HfVB2 in Amm2
functional: r²SCAN
cell volume per atom: 11 Å3/atom

Li10Zn3Ge4O16 in P1
functional: r²SCAN
cell volume per atom: 11 Å3/atom

TaNbRhIr in I-4m2
functional: r²SCAN
cell volume per atom: 16 Å3/atom

RbZn2NpCl8 in R-3
functional: r2SCAN+rVV10
cell volume per atom: 27 Å3/atom

TiZn2Sn in P4/mmm
functional: r²SCAN
cell volume per atom: 17 Å3/atom

K2AgSbCl6 in P-1
functional: r2SCAN+rVV10
cell volume per atom: 28 Å3/atom

Ca3Ag2Ge in P-3m1
functional: r²SCAN
cell volume per atom: 24 Å3/atom

Pt2RhSb in P4/mmm
functional: r²SCAN
cell volume per atom: 16 Å3/atom

Mg4Pt4Si3 in C2/c
functional: r²SCAN
cell volume per atom: 17 Å3/atom

Ni3Sb2Se2 in C2/m
functional: r²SCAN
cell volume per atom: 18 Å3/atom

Cs2Zn2CrTe4 in C2/m
functional: r2SCAN+rVV10
cell volume per atom: 33 Å3/atom

Ti2Rh9Sn in P4/mmm
functional: r²SCAN
cell volume per atom: 14 Å3/atom

EuCuScSe2S in Cmcm
functional: r²SCAN
cell volume per atom: 21 Å3/atom

Mo3Fe in Cmmm
functional: r²SCAN
cell volume per atom: 15 Å3/atom

YMnFeB2 in I-4m2
functional: r²SCAN
cell volume per atom: 12 Å3/atom

Ca3BiTe in Cmce
functional: r2SCAN+rVV10
cell volume per atom: 33 Å3/atom